crystal, case, method, remark, "monolayer thickness (from the uncoated surface's top atom to the molecules', not counting H) [Å]"
clean rutile SnO2(110), "ordered monolayer of the thiol C6HF5S (R-SH → RS* + H*, R = pentafluorophenyl, H* on a surface anion), 3.11 molecules/nm², 2 per cell", rev-vdW-DF2, this kind of calculation missed its lab check; sensitive to the slab's thickness, 5.3
bare (100) surface of TiN, "ordered monolayer of the alcohol C8H18O (R-OH → RO* + ½ H2, R = octyl), 3.74 molecules/nm², 1 per cell", rev-vdW-DF2, this kind of calculation missed its lab check, 8.3
clean wurtzite ZnO(10-10) slab, "ordered monolayer of the amine C10H6F17N (R-NH2 → RNH2*, R = 1H,1H,2H,2H-perfluorodecyl), 2.39 molecules/nm², 2 per cell", rev-vdW-DF2, this kind of calculation missed its lab check, 10.3
4H-SiC(0001) with one OH on every top-layer Si atom, "ordered monolayer of the aminosilane C10H12F5NSi (O-H* + R-SiMe2(NMe2) → O-SiMe2R* + HNMe2, R = pentafluorophenyl), 3.05 molecules/nm², 2 per cell", rev-vdW-DF2, this kind of calculation missed its lab check; on the hexagonally stacked one of this polytype's two terraces, 6.9
bare Pt(111) substrate, "ordered monolayer of the carboxylic acid C11H5F17O2 (R-COOH → RCOO* + ½ H2, R = 1H,1H,2H,2H-perfluorodecyl), 3.75 molecules/nm², 1 per cell", rev-vdW-DF2, this kind of calculation missed its lab check, 15.2
"bare CoSi2(111), ending in a Si-Co-Si trilayer", "ordered monolayer of the thiol C4H10S (R-SH → RS* + ½ H2, R = butyl), 5.47 molecules per nm², 2 per cell", rev-vdW-DF2, this kind of calculation missed its lab check, 6.7
bare β-Ga2O3(010), "ordered monolayer of the carboxylic acid C13H26O2 (R-COOH → RCOO* + H*, R = dodecyl, H* on a surface anion), 4.37 molecules per nm², 3 per cell", rev-vdW-DF2, this kind of calculation missed its lab check, 14.0
bare (110) surface of RuAl, "ordered monolayer of the carboxylic acid C3H6O2 (R-COOH → RCOO* + ½ H2, R = ethyl), 3.99 molecules/nm², 1 per cell", rev-vdW-DF2, this kind of calculation missed its lab check; r2SCAN+rVV10's magnetism here may be an artefact, 4.8